4H-SiC [P63mc], Ti on Si's site next to a vacancy of C | r²SCAN | binding energy (positive if they attract) (Ti_Si(0) + v_C(+2) → Ti_Si–v_C(+2)): 0.78 eV | binding energy (positive if they attract) (Ti_Si(0) + v_C(+1) → Ti_Si–v_C(+1)): 1.50 eV | binding energy (positive if they attract) (Ti_Si(0) + v_C(0) → Ti_Si–v_C(0)): 1.95 eV | binding energy (positive if they attract) (Ti_Si(0) + v_C(-1) → Ti_Si–v_C(-1)): 2.64 eV | binding energy (positive if they attract) (Ti_Si(0) + v_C(-2) → Ti_Si–v_C(-2)): 2.89 eV
Ag<sub>2</sub>B<sub>2</sub>SeS<sub>3</sub> [C2, No. 5], Ag vacancy diffusion, ion charge: 1, path: the easiest | r²SCAN on a learned potential's paths | migration barrier: 0.27 eV
La<sub>21</sub>Mn<sub>8</sub>C<sub>12</sub>Bi<sub>7</sub> [Fm-3m, No. 225], (111) face, La termination above Mn and, on the other side, Mn termination above 3 C | r²SCAN | mean surface energy: 0.94 J/m² | mean tensile surface stress averaged over directions: 0.8 N/m
BaSn<sub>2</sub>O<sub>2</sub>(OH)<sub>2</sub> [P2<sub>1</sub>/m, No. 11], S at the O position, Wyckoff 2e, x = 0.79, y = 0.25, z = 0.71, equilibrated with the competing phases the compound would decompose into | r²SCAN+rVV10 with HSE06 band edges (remark: further charges may be stable) | formation energy with Fermi level at valence band top (charge 0): 0.78 eV
Y<sub>6</sub>IrO<sub>12</sub> [R-3, No. 148], (11-20) face, Y termination above O, from the bulk band edges | HSE | electron affinity: 2.77 eV
Ca<sub>3</sub>SbBO<sub>3</sub> [P6<sub>3</sub>/mmc, No. 194], B-site vacancy | r²SCAN with HSE06 band edges (remark: further charges may be stable) | transition level above valence band (-1/-2): 0.54 eV | transition level below conduction band (-1/-2): 2.35 eV | transition level above valence band (-2/-3): 1.00 eV | transition level below conduction band (-2/-3): 1.90 eV
triclinic C13H13AgN4O3S(-111) [P-1], terminated by a half layer of H, with CH beneath, from the bulk band edges | r²SCAN+rVV10 | electron affinity: 3.54 eV
RuMo2Se4 [P-1], As on Se's site, site 2i at 0.12 0.28 0.88, in the growth that favours it most | r²SCAN with HSE06 band edges | formation energy with Fermi level in mid gap: 0.66 eV
double perovskite Sr<sub>2</sub>MgReO<sub>6</sub> | r²SCAN | calculated band gap with spin-orbit coupling: 0.00 eV
SrPt<sub>4</sub>P<sub>6</sub> [C2/c, No. 15], neutral P-site vacancy, 8f site at (0.11, 0.48, 0.69), P-rich conditions | r²SCAN | formation energy: 4.01 eV
LaMoAsO [P4/nmm, No. 129], (001) face, As termination above 2 Mo | r²SCAN | work function: 5.27 eV
monoclinic RbTaO<sub>3</sub> [C2/m, No. 12], interstitial O | r²SCAN with HSE06 band edges | transition level above valence band (+2/+1): 0.51 eV | transition level below conduction band (+2/+1): 4.62 eV | transition level above valence band (+1/0): 1.09 eV | transition level below conduction band (+1/0): 4.04 eV | transition level above valence band (0/-2): 2.79 eV | transition level below conduction band (0/-2): 2.34 eV
Ba4Se3 [R-3m] | r²SCAN+rVV10 | exfoliation energy: 51.1 meV/Å² | exfoliation energy: 137 meV/atom | layer states at Fermi level: 0.58 per eV per atom | layer work function: 3.21 eV | layer thickness between outermost nuclei: 11.50 Å
zinc-blende SiGe, defect pair of O in an interstitial position and F in an interstitial position, ordered alloy phase | HSE | metastable transition level above valence band (+1/0): 0.66 eV | metastable transition level below conduction band (+1/0): 0.43 eV | metastable transition level above valence band (0/-1): 0.20 eV | metastable transition level below conduction band (0/-1): 0.90 eV
Ba<sub>3</sub>SrZn<sub>2</sub>W<sub>2</sub>O<sub>12</sub> [R3m, No. 160], N at the O position, 9b (0.17 0.83 0.08), allowed μ<sub>i</sub> giving the lowest defect E<sub>form</sub> | r²SCAN with HSE06 band edges | formation energy with Fermi level in mid gap: 2.05 eV
KVO2(SO4)·3H2O [P21] | r²SCAN | calculated least direct gap: 3.31 eV
Ti2Rh2SbAs [Pm], interstitial H | r²SCAN with HSE06 band edges | transition level above valence band (+1/-1): 0.93 eV | transition level below conduction band (+1/-1): 0.57 eV
As<sub>2</sub>Te<sub>1.5</sub>Se<sub>1.5</sub> [C2/m, No. 12], randomly mixed alloy | r²SCAN+rVV10 | volume: 27.0 Å³/atom
MgHfF6 [Fm-3m], (100) surface, ending in half a plane of F over MgHfF4 | r²SCAN | outer atoms move out from slab middle (F): 0.05 Å
Zr<sub>5</sub>MnSb<sub>3</sub> [P-62m, No. 189], neutral Mn-site vacancy, at the Mn-rich extreme | r²SCAN | formation energy: 0.24 eV
Ag2CdGeTe2Se2 [C2], Sb on Ge's site | r²SCAN+rVV10 with HSE06 band edges | zero phonon line (hole capture at charge 0): 0.49 eV | relaxation energy (hole capture at charge 0): 0.24 eV | mean phonon energy (hole capture at charge 0): 13 meV | lower bound on the Huang Rhys factor (hole capture at charge 0): 18.6 | classical barrier to nonradiative capture (hole capture at charge 0): 0.07 eV
C<sub>2</sub>H<sub>3</sub>KS<sub>3</sub> [P2<sub>1</sub>/c, No. 14], (100) face, H termination above 2 H, C and 2 S, from the bulk band edges | r²SCAN+rVV10 | ionization potential: 4.93 eV
double perovskite Ba2YSbO6 [Fm-3m], interstitial H | HSE | transition level above valence band (+1/-1): 4.08 eV | transition level below conduction band (+1/-1): 1.64 eV
ZnTi(BO<sub>3</sub>)<sub>2</sub> [P2<sub>1</sub>/c, No. 14], N at the O position, Wyck. 4e, frac. coords 0.48 0.54 0.76, defect's lowest-energy growth limit | r²SCAN with HSE06 band edges | formation energy with Fermi level in mid gap: 2.67 eV